## Mn migration along the Σ5 (310)[001] symmetric tilt grain boundary in fcc Cu
RPBE results
remark: the same calculation in r2SCAN missed its lab check
migration energy of the Mn–vacancy pair on Cu sites along [001]: 0.94 eV
migration energy of the Mn–vacancy pair on Cu sites along [1-30]: 0.96 eV
Mn interstitial(cy) migration barrier along [001]: 0.93 eV
Mn interstitial(cy) migration barrier along [1-30]: 1.03 eV